DFT results

bare TiN(100), reaction Si2H6 → SiH3* + SiH3* (dissociative adsorption), 1.16 nm² cell / r2SCAN+rVV10 / net Bader charge of the reacting Ti atom at the saddle point 1.81 e
the reaction MoO(acac)2(OH)* → MoO2(acac)2* + H* on Mo(110), acac: acetylacetonate / harmonic transition-state theory on r2SCAN+rVV10//rev-vdW-DF2 (remark: the same calculation in rev-vdW-DF2 missed its lab check on barriers; the program warned about an electronic state; a lower minimum than the products' lies just after the saddle) / log10 of the backward rate constant in site⁻¹ s⁻¹ at 300 °C and unit coverages 0.4
beta-Si3N4, Ge–H defect pair (Ge_Si–H_i), charge 0, spin 1/2, about Cs symmetry, nucleus: Si with 4 N at 1.71 to 1.77 Å, 2.77 Å from the atom with the most spin, mean of 2 alike / HSE06 hybrid DFT (remark: this charge is never the stable one; the isotropic part lacks core polarization) / smallest-magnitude principal value of the ²⁹Si hyperfine tensor -0.73 MHz / intermediate-magnitude principal value of the ²⁹Si hyperfine tensor 2.32 MHz / silicon-29 hyperfine interaction along the principal axis of strongest coupling 2.60 MHz
isolated neutral Nb–Te diatomic system, lowest state found, head-on (180° c.m. scattering), c.m. energies / scalar-relativistic r2SCAN (remark: not checked against measurements) / turning-point distance for a collision energy of 1000 eV 0.705 Å / turning-point distance for a collision energy of 3000 eV 0.503 Å
isolated neutral Si–Ge diatomic system, sign convention: + for a positive Ge end, state: lowest found / scalar-relativistic r2SCAN / electric dipole moment at an internuclear distance of 0.2 Å -0.11 D / electric dipole moment at an internuclear distance of 0.25 Å -0.26 D / electric dipole moment at an internuclear distance of 0.3 Å 0.26 D / electric dipole moment at an internuclear distance of 0.35 Å -3.80 D / electric dipole moment at an internuclear distance of 0.4 Å -1.38 D / electric dipole moment at an internuclear distance of 0.45 Å 0.91 D
gas-phase ion-pair formation e⁻ + Cu(NH2)(acac) → Cu(acac)⁺ + NH2⁻ + e⁻, acac: acetylacetonato / B2GP-PLYP-D3(BJ)//ωB97X-D3(BJ) (remark: not checked against measurements) / 0 K thermochemical limit for the reaction 9.43 eV
reaction Pt(MeCp)(CH2)(CH3)2* → Pt(MeCp)(CH3)2* + CH2* on Pt(111) / harmonic transition-state theory on RPBE//rev-vdW-DF2 / log10 of the forward rate constant in s⁻¹ at 200 °C 10.2 / log10 of the forward rate constant in s⁻¹ at 300 °C 10.7 / log10 of the forward rate constant in s⁻¹ at 400 °C 11.0 / log10 of the backward rate constant in site⁻¹ s⁻¹ at 300 °C and unit coverages 5.6
reaction Ru(cyclo[CH2CHCHCHCHCH])(cymene)* → Ru(cymene)* + cyclo[CH2CHCHCHCHCH]* on Ru(0001), cymene: p-cymene / r2SCAN+rVV10//rev-vdW-DF2 (remark: this method puts whole depositions too far uphill) / reaction energy for separately adsorbed reactants and products -0.60 eV
amorphous multicomponent oxide with In, Ga and Zn cations in a mole ratio of 5:1:6, O atom (bonded to 1 In, 1 Ga and 1 Zn; 3.90 Å from the defect) at interstitial H (charge +1; as a hydroxyl; nearest metals Zn at 2.4 Å, Zn at 2.4 Å, In at 2.5 Å, Zn at 2.8 Å and In at 2.9 Å) / r2SCAN meta-GGA (remark: such values missed their lab check; a learned potential made the glass) / oxygen-17 quadrupolar coupling C_Q 4.21 MHz / η (EFG) 0.44
gas-phase dissociation Zr(iPr)Cl3⁻ → ZrCl3⁻ + iPr / ωB97M-V//ωB97X-D3(BJ) (remark: not checked against measurements; a ground state's spin is unsure) / 0 K dissociation energy 2.47 eV
zinc-blende SiGe (space group F-43m), C on Si's site next to a vacancy of Si, an ordered alloy, charge +1, spin 1/2, about Cs symmetry, nucleus: Ge with 3 Si at 2.40 to 2.43 Å, 4.16 Å from the atom with the most spin / HSE06 hybrid DFT (remark: sensitive to the k-mesh; the isotropic part lacks core polarization) / a_iso(⁷³Ge) -72.9 MHz / ⁷³Ge dipolar hyperfine constant T (A∥ = a_iso + 2T) -9.41 MHz
the gas-phase ion-pair formation e⁻ + SeMe(SMe) → Se(SMe)⁻ + CH3⁺ + e⁻ / B2GP-PLYP-D3(BJ)//ωB97X-D3(BJ) (remark: not checked against measurements) / 0 K thermochemical limit for the reaction 10.22 eV
amorphous multicomponent oxide with In, Ga and Zn cations in a mole ratio of 2:1:3, Ga atom (bonded to 5 O; 2.75 Å from the defect) at interstitial H (charge +1; as a hydroxyl; nearest metals Zn at 2.3 Å, In at 2.3 Å, Zn at 2.4 Å, Ga at 2.7 Å and Zn at 3.0 Å) / LAK on r2SCAN geometries (remark: such values missed their lab check; a learned potential made the glass) / C_Q (e²qQ/h) of ⁷¹Ga -21.1 MHz
Pd5Cu5B2 (space group #216), r2SCAN lattice parameters and atomic positions / HSE06 hybrid DFT / areal ballistic conductance for transport normal to the (001) plane 0.290 ×10¹⁵ S/m² / areal ballistic conductance for transport normal to the (110) plane 0.308 ×10¹⁵ S/m² / areal ballistic conductance for transport normal to the (111) plane 0.311 ×10¹⁵ S/m²
Si vacancy with added 2 H near the interface of SiO2 on the polar faces of 4H-SiC, depth 3.2 Å in the 4H-SiC, SiO2 on Si-face (0001), interface 1 / HISS (remark: one site in one model; the same calculation in HSE06 missed its lab check) / Fermi level above the 4H-SiC VBM at which charge states -1 and -2 have equal formation energy 2.47 eV
an isolated pair of neutral Tc and In atoms, lowest electronic state found, head-on collision, by centre-of-mass energy / scalar-relativistic LDA (remark: not checked against measurements) / turning-point distance for a collision energy of 1000 eV 0.699 Å / turning-point distance for a collision energy of 3000 eV 0.501 Å